ScRhCuAl (space group F-43m, no. 216), (1 1 0) surface, 10.9 Å thin film | HISS (remark: doubtful: it includes the strain energy of another functional's geometry) | surface energy σ: 1.49 J/m2
W2MoS6 (space group P1) | r²SCAN | calculated largest E_g near the Fermi energy: 1.106 eV | calculated energy gap between occupied and unoccupied states: 1.106 eV
Hf2Ti3Ge4 (space group P2_1/c, no. 14), (0 1 0) surface, 13.7 Å thin film | HISS | DOS near E_F (about ±0.2 eV): 0.471 states/eV per atom
AuRhO2 (space group P6_3/mmc, no. 194) | HSE06 | average volume per atom: 12.6 Å³/atom
ZrMoSi4C6 (space group Pmm2, no. 25), substitutional Nb on the Zr site, substituted fraction x = 1/4 | r²SCAN | ΔE_sub: 0.55 eV
ordered CdS0.6Te0.4 (space group Cm, no. 8), substitutional P on the S site (site 2 of 3), substituted fraction x = 1/9 | HSE06 (remark: doubtful) | calculated largest E_g near the Fermi energy: 1.119 eV | maximum local spin moment: 0.076 μB [measured: CdS0.6Te0.4 (alloy): optical gap = 1.54 eV (film, direct allowed transition, Tauc plot)]
Sc3ZnAl2 (space group P4/mmm) | SevenNet-l3i5 (machine-learned potential) (remark: doubtful: it relaxed to a cell whose proportions differ from the given one's by over 8%) | softest optical mode frequency at q = 0 (negative if unstable): 102.9 cm-1
Ba4Sr5Ir (space group I4/mmm, no. 139), neutral Sr self-interstitial, vs. pure elements, 30 atoms/cell | r2SCAN+SOC | energy of formation: 1.47 eV
Cr3Si-type Nb3Pt, substitutional Be on the Pt site, substituted fraction x = 1/8 | GGA-PBEsol | DOS near E_F (about ±0.4 eV): 0.983 states/eV per atom
HoCo2Si2 (space group I4/mmm, no. 139), (1 0 0) surface, 3.8 Å thin film | GGA-PBEsol | average nearest-neighbor distance: 2.348 Å | film thickness (nucleus to nucleus): 2.424 Å | minimum distance between any two atoms: 2.256 Å
Ta3Mo5 (space group Cmmm), neutral Mo-on-Ta antisite (site 1 of 2), 32-atom cell | r2SCAN+SOC | DOS near E_F (about ±0.4 eV): 0.522 states/eV per atom
calcium metagermanate wollastonite (space group P-1, no. 2), substitutional Cd on the Ge site (site 2 of 3), substituted fraction x = 1/6 | r2SCAN0 | calculated energy gap between occupied and unoccupied states: 3.564 eV | total spin moment per cell: 2 μB | maximum local spin moment: 0.892 μB
ordered In0.4Al0.6As (space group Cm, no. 8), (0 1 0) surface, 8.3 Å thin film | LDA (remark: doubtful: it includes the strain energy of another functional's geometry) | surface energy σ: 0.77 J/m2
Pd4Au4Ag, (100) film, about 8 Å thick (on the ordered crystal's own axes), with Ni for the outermost Au | r²SCAN | calculated E_gap: 0.00 eV
Hf2WTiO8 (space group Imm2, no. 44), (1 0 0) surface, 10.0 Å thin film | BLYP | magnetic moment per atom: 0.14 μB per atom
AlSiP3 (space group Pnma), (001) surface, 6.1 Å film | revTPSS | E_vac − E_CBM: 3.92 eV
SrPbSe2 (space group R-3m, no. 166) | SevenNet-0 (machine-learned potential) | average volume per atom: 30.8 Å³/atom
InAl3P2As2 (space group Cm, no. 8), (0 1 0) surface, 10.0 Å thin film | r²SCAN | ionization potential (IP): 5.68 eV
Ta6V2Pd (space group Immm) | vdW-DF2 | calculated E_gap: 0.00 eV
Sr3BeN2O (space group P4/mmm), neutral Be vacancy, 28-atom cell | r²SCAN (remark: doubtful: the moment doesn't fit the electron count, so bands are partly filled on this k-mesh) | total spin moment per cell: 1.772 μB | maximum local spin moment: 0.747 μB
MgCu2SnTe4 (space group P-42m, no. 111) | PET-OMAD-S (machine-learned potential) | C44: 20.06 GPa | Poisson's ratio (Hill): 0.350
Ba2Ag2SeTeF2 (space group P4mm, no. 99), substitutional Br on the Se site, substituted fraction x = 1/4 | GGA-PBEsol | calculated largest E_g near the Fermi energy: 1.187 eV | calculated energy gap between occupied and unoccupied states: 0.000 eV
scheelite-type strontium chromate, (0 0 1) surface, 6.1 Å thin film | MS1 | E_vac − E_CBM: 4.10 eV
Sc2InN3 (space group Cmcm, no. 63) | HSEsol | calculated E_g^dir: 1.951 eV